According to r2SCAN, RhSi2Sr(001) (No. 11) has a work function φ of 3.16 eV.
According to r2SCAN+rVV10, Al2Au6Cu(001) (No. 69) has a work function φ of 4.85 eV.
At the r2SCAN+rVV10 level, the (41-50) surface of Lu3Pt4 (R-3) shows a work function φ of 3.79 eV.
At the r2SCAN level, the (110) surface of ScHfAlSi2 (Imm2) shows a work function φ of 4.43 eV.
At the r2SCAN level, the (112) surface of MnFeGa2 (I4/mmm) shows a work function φ of 4.57 eV.
According to r2SCAN, NOTi3(010) (No. 44) has a work function φ of 3.16 eV.
According to r2SCAN, Fe2Si3Ti3(10-10) (No. 193) has a work function φ of 5.07 eV.
At the r2SCAN level, the (0001) surface of KZrS2 (R-3m) shows a work function φ of 2.18 eV.
At the r2SCAN level, C4Ca3Co(001) (No. 12) (spin polarization neglected) shows a work function φ of 2.36 eV.
According to r2SCAN, NiSn3Zr5(11-20) (No. 193) (spin polarization neglected) has a work function φ of 4.15 eV.
According to r2SCAN, the (001) surface of GdNi9In2 (P4/mbm) has a work function φ of 3.74 eV.
According to PBEsol, N4O2Zr9(11-26) (No. 165) has a work function φ of 2.99 eV.